First-principles data

Cu2La2O5 in C2/m was studied in r2SCAN, where its average bond length from La to its 8 closest atoms equals 2.547 Å. Cu2LaLuO5 in Cm was studied in r2SCAN, where its average bond length from La to its 8 closest atoms equals 2.523 Å and its average bond length from Lu to its 8 closest atoms equals 2.415 Å.